| Compound | Symmetry | System | Functional | Remark | Result |
|---|---|---|---|---|---|
| hexagonal cesium trichlorovanadate(II) | - | (112̄0)-oriented surface, 7.2-Å-thick slab | PBEsol | not the ground state | largest on-site spin moment 1.868 μB |
| Hf2WTiO8 | Pm | Nb substituting for Hf (site 1 of 2), 1 in 4 | r2SCAN | - | near-Fermi-level density of states (DOS, window half-width ≈ 0.4 eV) 0.269 states/eV per atom; spin polarization near the Fermi level 61.25 %; largest on-site spin moment 1.015 μB |
| HfZrPtS₆ (hafnium zirconium platinum sulfide) | #156 | - | r2SCAN+D3(BJ) | - | calculated largest gap near EF 0.863 eV; calculated energy gap between occupied and unoccupied states 0.863 eV |
| CaRuSn intermetallic | - | film, in (100) orientation,, thickness t ≈ 9 Å (ordered-cell indices), Y substitution at the outermost Ca sites | rev-vdW-DF2 | - | calculated energy gap 0.00 eV |
| Ga₃AlP₃As | #25 | (100)-oriented surface, 9.7-Å-thick slab | r2SCAN+SOC | doubtful: it includes the strain energy of another functional's geometry | surface energy σ 0.90 J/m^2 |
| Hf5In2 | C2/m | (100) surface, 6.3 Å film | PBEsol | - | near-Fermi-level density of states (DOS, window half-width ≈ 0.2 eV) 1.132 states/eV per atom |
| Ga₂Al₂N₃P | #35 | - | evGW@r2SCAN | - | calculated energy gap 1.17 eV |
| RuRh₂Pd intermetallic | #166 | (112̄0)-oriented surface, 5.4-Å-thick slab | HSE12 | - | near-Fermi-level density of states (DOS, window half-width ≈ 0.2 eV) 0.653 states/eV per atom |
| La₂GaAl₂Ge (lanthanum gallium aluminum germanide) | #187 | (112̄0)-oriented surface, 8.6-Å-thick slab | r2SCAN | - | work function φ 3.84 eV |
| Tl₃Cd₂I₇ (thallium cadmium iodide) | #55 | (010)-oriented surface, 14.7-Å-thick slab | LDA | - | E_vac − E_CBM 3.89 eV |
| AgCu7 | P2/m | neutral Cu vacancy (site 1 of 5), 32-atom cell | r2SCAN+D4 | - | near-Fermi-level density of states (DOS, window half-width ≈ 0.4 eV) 0.279 states/eV per atom |
| Ba₂H₂Br₃Cl | #6 | - | PBEsol | - | total (electronic + ionic) dielectric constant 9.0 |
| WMo₂Al₈ intermetallic | #12 | Hg atom occupying an Al lattice site (Hg_Al) (next to 8 Al, 3 Mo and 1 W), sublattice concentration 1/24 | PET-MAD-S 1.6 (machine-learned potential) | - | ΔE_sub 1.89 eV |
| RhPd5 | Cmmm | (010) surface, 11.6 Å film | PBEsol | - | surface energy σ 1.89 J/m^2 |
| LiMgRh₈Zn₂Ga₄ | #139 | - | r2SCAN | - | formation energy per atom -0.65 eV/atom |
| Sc₂RuZn₂ intermetallic | #139 | (101)-oriented surface, 9.4-Å-thick slab | MACE-MPA-0 (machine-learned potential) | - | surface energy σ 1.47 J/m^2 |
| CaMg₈Pd₄ intermetallic | #12 | Ti atom occupying a Ca lattice site (Ti_Ca), sublattice concentration 1/4 | PBEsol | - | unit-cell edge length a 10.87 Å; b lattice parameter 9.300 Å; unit-cell parameter c 5.620 Å; mean distance between the dopant and its 20 nearest neighbours 3.406 Å; relative variation of the volume per atom -1.169 % |
| Sr₂TaO₄ (strontium tantalum oxide) | #139 | (100)-oriented surface, 10.0-Å-thick slab | r2SCAN+D3(BJ)-ATM | - | surface energy σ 1.18 J/m^2 |
| CSi₇ | #12 | - | LDA | - | near-Fermi-level density of states (DOS, window half-width ≈ 0.4 eV) 0.418 states/eV per atom |
| Sr2AgGa4Ge3 | C222 | Si substituting for Ge (4-fold site), 1 in 9 | SOGGA | - | near-Fermi-level density of states (DOS, window half-width ≈ 0.4 eV) 0.303 states/eV per atom |
| TaNb₆Co₆ intermetallic | #166 | (101̄1)-oriented surface, 8.4-Å-thick slab | PBEsol | - | near-Fermi-level density of states (DOS, window half-width ≈ 0.2 eV) 1.340 states/eV per atom |
| HfZrSnS2Te3Se | Cm | - | r2SCAN+D3(BJ) | - | calculated energy gap 0.00 eV |
| Be₂In₄SiGeN₈ | #38 | - | r2SCAN | - | me* 0.18 m0 |
| Cs₂LiCrBr₆ (cesium lithium chromium bromide) | #164 | - | BLYP | doubtful | direction-averaged hole mass mh (harmonic mean) 3.374 m0 |
| Ga6PAs4Sb | Pmm2 | neutral Ga vacancy (site 4 of 6), 24-atom cell, from the pure elements | PET-OMAD-S (machine-learned potential) | - | E_form 2.96 eV |
| RhCo intermetallic | #141 | - | LDA | - | net spin moment 0.61 μB per atom |
| AgBiW₂O₈ (silver bismuth tungstate) | #12 | neutral H at an interstitial site (Hᵢ), 24-atom supercell, referenced to the pure elements | r2SCAN+D3(BJ) | doubtful: it includes the strain energy of another functional's geometry | E_form 0.53 eV |
| Li₂CaMgBr₆ (lithium calcium magnesium bromide) | #146 | - | G0W0+BSE | - | n(589 nm) with excitonic effects 1.873 |
| InAl₄Sb₅ (indium aluminum antimonide) | #119 | - | rev-vdW-DF2 | - | calculated energy gap 0.97 eV |
| TiV2 | I4/mmm | (110) surface, 4.3 Å film | HSE06 | doubtful: it includes the strain energy of another functional's geometry | surface energy σ 2.37 J/m^2 |
| Sb₂Te₃ (diantimony tritelluride) | - | Pb atom occupying a Sb lattice site (Pb_Sb) in a sheet, x_Pb = 25% | HSE06 | - | calculated largest gap near EF 1.058 eV; calculated energy gap between occupied and unoccupied states 0.000 eV |
| scheelite-type barium tungsten oxide | #88 | Ir atom occupying a W lattice site (Ir_W), sublattice concentration 1/4 | LDA | doubtful: it includes the strain energy of another functional's geometry | ΔE_sub 8.47 eV |